Calculated properties

BiSrKCl₆ (P3̄1c) by r2SCAN+rVV10 shifted to the HSE06 gap => refractive index at long wavelengths 1.78, electronic permittivity 3.15, refractive index at 589 nm 1.82, birefringence at long wavelengths 0.030, birefringence at 589 nm 0.032, Abbe number 25
C₂H₆MnO₆ (P2₁/c) by r2SCAN+U+rVV10 shifted to the HSE06 gap => refractive index at long wavelengths 1.55, electronic permittivity 2.39, refractive index at 589 nm 1.56, birefringence at long wavelengths 0.078, birefringence at 589 nm 0.083, Abbe number 54
CaSiTeO₆ (P312) by r2SCAN shifted to the HSE06 gap => refractive index at long wavelengths 1.78, electronic permittivity 3.17, refractive index at 589 nm 1.80, birefringence at long wavelengths 0.072, birefringence at 589 nm 0.078, Abbe number 54
UO2Br2·3H2O (P21/c) by r2SCAN shifted to the HSE06 gap + SOC => refractive index at long wavelengths 1.76, electronic permittivity 3.09, refractive index at 589 nm 1.82, birefringence at long wavelengths 0.024, birefringence at 589 nm 0.055, Abbe number 13
LiGdUF8 (I-4) by r2SCAN+U shifted to the HSE06 gap => refractive index at long wavelengths 1.54, electronic permittivity 2.38, refractive index at 589 nm 1.55, birefringence at long wavelengths 0.033, birefringence at 589 nm 0.035, Abbe number 71
Na3BaEu2BiSb2 (Amm2) by r2SCAN+rVV10 shifted to the HSE06 gap => refractive index at long wavelengths 2.92, electronic permittivity 8.50, refractive index at 589 nm 3.02, birefringence at long wavelengths 0.067, birefringence at 589 nm 0.225, onset of direct absorption at 1 per μm 1.23 eV
CsK2AgO2 (I4/mmm) by r2SCAN+rVV10 shifted to the HSE06 gap => refractive index at long wavelengths 1.89, electronic permittivity 3.57, refractive index at 589 nm 1.97, birefringence at long wavelengths 0.171, birefringence at 589 nm 0.216, Abbe number 14
Li6MoN4 (P42/nmc) by r2SCAN shifted to the HSE06 gap => refractive index at long wavelengths 2.27, electronic permittivity 5.13, refractive index at 589 nm 2.36, birefringence at long wavelengths 0.171, birefringence at 589 nm 0.196, Abbe number 17